First-principles data

- one Pd atom filling a single Co vacancy 0.9 Å beneath the Co/Si-terminated (100) facet of CoSi: rev-vdW-DF2 (remark: this method missed its lab check on pure metals; the clean slab may be magnetic) Pd-for-Co substitutional energy E_subst (reference states: pure solid Pd, pure ferromagnetic solid Co) 0.09 eV
- a Mo vacancy near the interface of amorphous SiO2 on monolayer MoS2, 3.1 Å into the monolayer MoS2 from interface 1, at a site bonded to 6 S, Fermi level at the VBM of monolayer MoS2, against bcc Mo: HSE06+D3(BJ) (remark: one site in one model; includes a wider rearrangement of the stack; the carrier is trapped on other atoms nearby; a broken-symmetry spin state; a hybrid's energy for a metal is a doubtful reference; not checked against measurements) formation energy of the defect with charge q = -1 8.90 eV, formation energy of the defect with charge q = -2 10.23 eV
- HfO2 in Pca21, C on O's site next to F on O's site, charge 0, spin 1/2, on the O site with 3 Hf at a mean 2.10 Å and the O site with 4 Hf at a mean 2.18 Å, about C1 symmetry, nucleus: F with 3 Hf at 2.19 to 2.29 Å and 1 O at 2.44 Å, part of the defect, 2.79 Å from the atom with the most spin: DD-PBE0 on HSE06 geometries (remark: this charge is never the stable one; the electron may be partly the host's own) isotropic ¹⁹F hyperfine coupling constant -5.78 MHz, anisotropic ¹⁹F hyperfine constant b (A∥ = a + 2b) 2.99 MHz, Voronoi spin population of the atom 0.001 electrons
- magnesium oxide (MgO), Ag_Mg, q = -1: HSE06 (partly with r2SCAN force constants) + T-matrix (remark: not checked against measurements; the defect's scattering is probably a little low; a charged defect's resonance can depend on the cell's size) f_res,min from the phonon scattering phase shifts, sharp or broad resonance 3.3 THz
- fcc Cu Σ13 (320)[001] symmetric tilt grain boundary containing Ar, most stable site, solute coverage of 1 atom per 0.69 nm²: r²SCAN solute-to-nearest-Cu distance for the Ar solute 2.70 angstrom, net Bader charge of the Ar solute -0.12 e, site volume of the Ar solute from Voronoi tessellation 16.3 Å3
- reaction Mo(PhMe)2(g) + 3 H2(g) → Mo(s) + PhMe(g) + 7/2 C2H4(g): CCSD(T) with measured sublimation enthalpies heat of reaction at 298 K (ΔH) -0.18 eV
- hafnon (hafnium silicate), Ni_Si: HSE06 shortest Ni–O bond length, q = -2 1.83 angstrom, magnitude of the Ni displacement from its lattice site for defect charge -2 0.11 angstrom, shortest Ni–O bond length, q = -3 1.89 angstrom, magnitude of the Ni displacement from its lattice site for defect charge -3 0.04 angstrom
- aluminum nitride (AlN), Os_Al, charge -2, spin 3/2, about C3v symmetry, nucleus: N with 3 Al at 1.82 Å and 1 Os at 2.10 Å, 2.1 Å from the atom with the most spin: r2SCAN on HSE06 geometries (remark: in a test radical the isotropic part was over 25% off the all-electron value) isotropic ¹⁴N hfcc 1.62 MHz, ¹⁴N anisotropic hyperfine constant b (A∥ = a + 2b) -0.80 MHz